DFT results

Task: estimate the RPBE-D3//r2SCAN+rVV10 result for OH on Si(110) terminated by one H atom per surface Si atom (undissociated, 0.80 molecules/nm²) (remark: not checked against measurements; a bond of the surface opens).
Answer: Ead (negative values indicate attraction to the surface) -2.14 eV

Task: estimate the rev-vdW-DF2//r2SCAN+rVV10 result for CoCp(CO)2 adsorbed on bare monoclinic ZrO2(-111) (undissociated, 0.75 molecules/nm²) (remark: not checked against measurements).
Answer: Ead (negative values indicate attraction to the surface) -1.13 eV

Task: estimate the rev-vdW-DF2 result for Hf(OiPr)4 adsorbed on Mo(110), with half a layer of O in threefold hollows (2×1) (undissociated, 0.55 molecules/nm²) (remark: not checked against measurements; counts from the monomer, though the vapour can be largely dimers).
Answer: Ead (negative values indicate attraction to the surface) -2.64 eV

Task: estimate the r2SCAN+rVV10//rev-vdW-DF2 result for Ru(EtCp)2 adsorbed on Ru(0001) precovered with 3.8 NH per nm² (1.59 nm² surface supercell) (remark: the same calculation in rev-vdW-DF2 missed its lab check on clean surfaces).
Answer: adsorption energy, with more negative values meaning stronger binding -1.32 eV and ΔΔE_ads vs. clean surface (positive = weaker binding) 0.51 eV

Q: What does rev-vdW-DF2//r2SCAN+rVV10 give for MoO2Cl2 on unpassivated GaN(10-10) (undissociated, 1.01 molecules/nm²) (remark: not checked against measurements; partly dissociated, with a bond stretched by over 18%; at best metastable, as a reacted form is lower in r2SCAN+rVV10)?
A: The Ead (negative values indicate attraction to the surface) is -2.60 eV.

Task: estimate the HSE06-D3//r2SCAN+rVV10 result for COS adsorbed on amorphous HfO2 with 6.7 OH per nm² (coverage 0.84 per nm², intact) (remark: not checked against measurements; one small patch, and a learned potential made the glass).
Answer: Ead (negative values indicate attraction to the surface) -0.61 eV

Task: estimate the HSE06-D3//r2SCAN+rVV10 result for pyridine adsorbed on fluorinated α-Al2O3(0001), with 15.3 bridging F per nm² (undissociated, 0.73 molecules/nm²) (remark: not checked against measurements).
Answer: Ead (negative values indicate attraction to the surface) -0.45 eV

Task: estimate the r2SCAN+rVV10 result for H2O on unpassivated TiN(100) (undissociated, 0.86 molecules/nm²) (remark: this method missed its lab check).
Answer: Ead (negative values indicate attraction to the surface) -0.72 eV

Q: What does r2SCAN+rVV10 give for AlCl3 adsorbed on α-cristobalite SiO2(101) with 4.9 Si-CH3 per nm² (coverage 0.61 per nm², intact) (remark: not checked against measurements; counts from the monomer, though the vapour can be largely dimers)?
A: The Ead (negative values indicate attraction to the surface) is -0.82 eV.

Task: estimate the rev-vdW-DF2 result for Zr(NEtMe)4 adsorbed on bare Pt(111) (undissociated, 0.60 molecules/nm²) (remark: the same calculation in r2SCAN+rVV10 missed its lab check).
Answer: Ead (negative values indicate attraction to the surface) -3.58 eV

Task: estimate the r2SCAN+rVV10 result for InCp adsorbed on hydroxylated wurtzite ZnO(10-10), with 3.0 terminal OH, 3.0 bridging OH and 3.0 H2O per nm² (undissociated, 0.75 molecules/nm²) (remark: not checked against measurements).
Answer: Ead (negative values indicate attraction to the surface) -0.55 eV

Q: What does rev-vdW-DF2 give for aniline adsorbed on bare NiAl(110) (coverage 1.08 per nm², intact) (remark: the same calculation in r2SCAN+rVV10 missed its lab check)?
A: The Ead (negative values indicate attraction to the surface) is -1.00 eV.

Q: What does rev-vdW-DF2 give for SiCl2 adsorbed on CO-precovered Rh(111) with 7.9 CO per nm² (1.01 nm² surface supercell) (remark: this method missed its lab check on clean surfaces)?
A: The adsorption energy, with more negative values meaning stronger binding is -2.87 eV and the ΔΔE_ads vs. clean surface (positive = weaker binding) is 0.54 eV.

Q: What does optB88-vdW//rev-vdW-DF2 give for SiH2F2* on Si-terminated t-WSi2(112) (remark: the same calculation in rev-vdW-DF2 missed its lab check)?
A: The adsorption energy, with more negative values meaning stronger binding is -0.30 eV and the formation energy taking HF(g), SiH4(g) and H2(g) as reference states is -2.89 eV.

Task: estimate the r2SCAN+rVV10//rev-vdW-DF2 result for CH4/C54-TiSi2(131) (Si/Ti-terminated, axis convention a < b < c) (remark: the same calculation in rev-vdW-DF2 missed its lab check).
Answer: adsorption energy, with more negative values meaning stronger binding -0.51 eV

Q: What does r2SCAN+rVV10 give for H2O2 adsorbed on H-terminated 4H-SiC(0001), with one H on each top Si atom (undissociated, 1.02 molecules/nm²) (remark: not checked against measurements; at best metastable, as a reacted form is lower in r2SCAN+rVV10)?
A: The Ead (negative values indicate attraction to the surface) is -0.17 eV.

Q: What does rev-vdW-DF2//r2SCAN+rVV10 give for SiHCl3 adsorbed on bare anatase TiO2(101) (coverage 0.86 per nm², intact) (remark: not checked against measurements; at best metastable, as a reacted form is lower in r2SCAN+rVV10)?
A: The Ead (negative values indicate attraction to the surface) is -0.57 eV.

Q: What does ωB97M-V//r2SCAN+rVV10 give for Sn(NMe2)4 adsorbed on β-Si3N4(0001) with 6.0 F and 6.0 NH per nm² (undissociated, 0.67 molecules/nm²) (remark: not checked against measurements)?
A: The Ead (negative values indicate attraction to the surface) is -0.78 eV.

Q: What does r2SCAN+rVV10//rev-vdW-DF2 give for IrF6 adsorbed on Ir(111) with an Zn precoverage of 15.5 nm⁻² (1.03 nm² surface supercell) (remark: the same calculation in rev-vdW-DF2 missed its lab check on clean surfaces)?
A: The adsorption energy, with more negative values meaning stronger binding is -4.43 eV.

Q: What does rev-vdW-DF2//r2SCAN+rVV10 give for EtCOOH adsorbed on bare monoclinic WO3(001) (coverage 0.92 per nm², intact)?
A: The Ead (negative values indicate attraction to the surface) is -1.29 eV.

Task: estimate the HSE06-D3//r2SCAN+rVV10 result for InEt3 adsorbed on bare β-Ga2O3(010) (undissociated, 0.73 molecules/nm²) (remark: not checked against measurements; partly dissociated, with a bond stretched by over 18%; the surface is metastable, as it has a lower form; at best metastable, as a reacted form is lower in r2SCAN+rVV10; a bond of the surface opens).
Answer: Ead (negative values indicate attraction to the surface) -2.57 eV

Q: What does rev-vdW-DF2 give for CH3NC(CH3)NCH2 on the Al/Co-terminated (110) surface of CoAl (remark: this method missed its lab check)?
A: The adsorption energy, with more negative values meaning stronger binding is -3.03 eV and the formation energy taking CH4(g), NH3(g) and H2(g) as reference states is 3.11 eV.

Q: What does optB88-vdW//rev-vdW-DF2 give for SiBr3Cl adsorbed on Si-terminated hexagonal MoSi2(10-11) (remark: the same calculation in rev-vdW-DF2 missed its lab check)?
A: The adsorption energy, with more negative values meaning stronger binding is -0.65 eV and the energy of formation from HCl(g), SiH4(g), HBr(g) and H2(g) is -3.77 eV.

Task: estimate the r2SCAN+rVV10 in VASP result for acetic acid adsorbed on Si0.5Ge0.5(100)-(2×1), with one H on each dimer atom (coverage 0.82 per nm², intact) (remark: not checked against measurements; one random arrangement of the alloy; at best metastable, as a reacted form is lower in r2SCAN+rVV10).
Answer: Ead (negative values indicate attraction to the surface) -0.38 eV